Calculated properties

According to DLPNO-CCSD(T)/CBS//B3LYP-D4 plus ωB97M-V/SMD solvation, Si-Si bond oxidation in an aqueous medium with HO<sub>2</sub>⁻ as the oxidant (silicon represented by a SiH<sub>2</sub>(SiH<sub>3</sub>)-SiH<sub>3</sub> cluster) (4 further explicit waters, etchant at 1 mol/L, multistep oxidation) (remark: this method missed its lab check; the change with temperature is unreliable) has a per-bond log10 TST rate (rate in s⁻¹) for 1 M etchant at T = 80 °C of 5.2.
At the LC-ωPBE-D3(BJ)/SMD//B3LYP-D4 level, breaking of the silicon-oxygen (Si-O) bond of Si(CH<sub>2</sub>OH)(OH)<sub>2</sub>-OSiH<sub>3</sub>, a cluster model of a low-k film or a silane monolayer, by HF in water (3 further explicit waters, etchant at 1 mol/L, associative path) (remark: this method missed its lab check; the change with temperature is unreliable) shows a per-bond log10 TST rate (rate in s⁻¹) for 1 M etchant at T = 80 °C of 3.1.
At the LC-ωPBE-D3(BJ)/SMD//B3LYP-D4 level, Ga-N bond breaking by HBr(aq) in GaN modeled as a GaCl<sub>2</sub>(H<sub>2</sub>O)-NH<sub>2</sub> cluster (3 further explicit waters, etchant at 1 mol/L, its parts already together, a path on which the metal first binds the new group) (remark: this method missed its lab check; the metal has fewer neighbors than in many solids, so may react far more easily than its film; the metal may hold too few waters; ωB97M-V's barriers on metals are below measured ones) shows a log10(k<sub>Eyring</sub>/s⁻¹) per bond at 25 °C with 1 mol/L pre-associated etchant of 3.6.
According to DLPNO-CCSD(T)/CBS//B3LYP-D4 plus ωB97M-V/SMD solvation, Si-O bond breaking by HF(aq) in SiO<sub>2</sub> modeled as a SiF<sub>3</sub>-OSiH<sub>3</sub> cluster (2 further explicit waters, etchant at 1 mol/L, associative path) (remark: this method missed its lab check; the change with temperature is unreliable) has a per-bond log10 TST rate (rate in s⁻¹) for 1 M etchant at T = 80 °C of 2.6.
At the r2SCAN-D4/SMD//B3LYP-D4 level, Si–H oxidation in Si(SiH<sub>3</sub>)<sub>3</sub>–H (Si cluster model) by H<sub>2</sub>O<sub>2</sub>(aq) (no further explicit waters, etchant at 1 mol/L, one-step oxidation) (remark: this method missed its lab check; the change with temperature is unreliable; a closed shell was kept, though an open one is lower; B3LYP-D4 and ωB97M-V disagree, so the saddle may be misplaced) shows a per-bond log10 TST rate (rate in s⁻¹) for 1 M etchant at T = 80 °C of -2.8.
According to r2SCAN-D4/SMD//B3LYP-D4, Y-O bond breaking by HF(aq) in Y<sub>2</sub>O<sub>3</sub> modeled as an YF<sub>2</sub>(H<sub>2</sub>O)-OY(OH)<sub>2</sub>(H<sub>2</sub>O) cluster (3 further explicit waters, etchant at 1 mol/L, a path on which the metal first binds the new group) (remark: this method missed its lab check; the change with temperature is unreliable; the metal has fewer neighbors than in many solids, so may react far more easily than its film; the metal may hold too few waters; ωB97M-V's barriers on metals are below measured ones; forms with a further bridge, which can be much lower, were left out) has a per-bond log10 TST rate (rate in s⁻¹) for 1 M etchant at T = 80 °C of 8.3.
At the LC-ωPBE-D3(BJ)/SMD//B3LYP-D4 level, the aqueous cleavage of the Mo-O bond of MoO2(OH)-OMoO2OH (a cluster model of MoO3) by OH⁻ (no further explicit waters, etchant at 1 mol/L, hydrolysis) (remark: this method missed its lab check; the change with temperature is unreliable; the metal has fewer neighbors than in many solids, so may react far more easily than its film; the metal may hold too few waters; with so few waters the barrier may be far off; ωB97M-V's barriers on metals are below measured ones; forms with a further bridge, which can be much lower, were left out) shows a per-bond log10 TST rate (rate in s⁻¹) for 1 M etchant at T = 80 °C of 9.5.
At the LC-ωPBE-D3(BJ)/SMD//B3LYP-D4 level, the aqueous oxidation of the Si-Si bond of SiH(OH)2-SiH3 (a cluster model of silicon) by H2SO5 (3 further explicit waters, etchant at 1 mol/L, its parts already together, one-step oxidation) (remark: this method missed its lab check; the change with temperature is unreliable) shows a log10(k<sub>Eyring</sub>/s⁻¹) per bond at 80 °C with 1 mol/L pre-associated etchant of -0.9 and a log10(k<sub>Eyring</sub>/s⁻¹) per bond at 130 °C with 1 mol/L pre-associated etchant of -0.4.